crystal  symmetry  case  theory  remark  result
δ3-molybdenum mononitride  -  point defect Ir$_\text{Mo}$ (site 1 of 2), 4.17% Ir doping  SG4  -  density of states within about 0.4 eV of the Fermi level 0.404 states/eV per atom
monoclinic strontium palladium phosphide (SrPd$_{3}$P)  No. 6  point defect C$_\text{P}$, 1-in-6 replacement  PET-OMat-S (machine-learned potential)  -  substitution energy 3.14 eV
rhombohedral strontium lanthanum ruthenium oxide (SrLa$_{2}$RuO$_{6}$)  No. 148  point defect N$_\text{O}$, 1-in-24 replacement  GW (G₀W₀@r2SCAN)  -  calculated widest gap near the Fermi level 1.262 eV; calculated gap between filled and empty levels 1.262 eV
IrPt2S6  C2/m  neutral S vacancy (next to 3 Pt), 27-atom cell, from the pure elements  LDA  doubtful: it includes the strain energy of another functional's geometry  defect formation energy 1.97 eV
tetragonal Mo-Ni compound MoNi$_{2}$  No. 139  (001) surface, 21.5 Å slab  PBEsol  -  density of states within about 0.2 eV of the Fermi level 1.053 states/eV per atom
rhombohedral bismuth telluride (Bi$_{8}$Te$_{3}$)  No. 166  -  HSE06  doubtful: it includes the strain energy of another functional's geometry  energy of formation -0.11 eV per atom
tetragonal ordered Sn$_{0.1}$Ge$_{0.9}$  No. 119  -  PBEsol  -  density of states within about 0.4 eV of the Fermi level 0.062 states/eV per atom
tetragonal rhodium molybdenum oxide (Rh$_{2}$MoO$_{6}$)  No. 136  neutral point defect O$_\text{i}$, supercell of 36 atoms  HSEsol  -  density of states within about 0.4 eV of the Fermi level 0.035 states/eV per atom
triclinic Pd-Cu compound Pd$_{2}$Cu$_{13}$  No. 2  -  HSE06  -  density of states within about 0.4 eV of the Fermi level 0.236 states/eV per atom
tetragonal barium hafnium oxide (Ba$_{2}$HfO$_{4}$)  No. 139  (001) surface, 20.0 Å slab  LDA  doubtful  calculated band gap 3.30 eV
tetragonal Au-Ag-Al compound Au$_{4}$Ag$_{3}$Al  No. 123  neutral point defect V$_\text{Au}$ (13-fold site), supercell of 32 atoms  r2SCAN  -  mean outward shift of the defect site's first shell of neighbours -0.056 Å; largest shift of a host atom 0.146 Å
Au2Cu  Pnma  (010) surface, 4.0 Å film  r2SCAN  doubtful  work function 5.10 eV
rubidium potassium iodide RbK2I3  Immm  (100) face, 10.0 Å thick film  LDA  doubtful: it includes the strain energy of another functional's geometry  surface energy 0.22 J/m²
trigonal InGa$_{3}$TeSe$_{3}$  No. 156  -  r2SCAN+rVV10  -  calculated widest gap near the Fermi level 0.827 eV; calculated gap between filled and empty levels 0.827 eV
tetragonal ordered Na$_{0.5}$Li$_{0.5}$S  No. 119  -  MACE-MPA-0 (machine-learned potential)  -  volume 25.4 Å³ per atom
monoclinic Zr-Co-Ga compound Zr$_{3}$Co$_{2}$Ga$_{4}$  No. 12  (110) surface, 14.9 Å slab  LDA  -  density of states within about 0.2 eV of the Fermi level 0.699 states/eV per atom